- gallium arsenide (GaAs), interstitial Ta atom (Ta_i), charge +2, spin 3/2, about Td symmetry: hybrid DFT (HSE06) summed spin population Σρ(As) 0.78 electrons, summed spin population Σρ(Ga) 0.37 electrons, summed spin population Σρ(Ta) 1.84 electrons
- gallium nitride (GaN), As–As complex (As_N–As_N), charge +1, spin 1/2, about Cs symmetry: r2SCAN on HSE06 geometries summed spin population Σρ(As) 0.51 electrons, summed spin population Σρ(Ga) 0.20 electrons, summed spin population Σρ(N) 0.28 electrons